Simulation summary

AlS in C2/m | r2SCAN+rVV10 | conduction-band effective mass: 0.61 m_e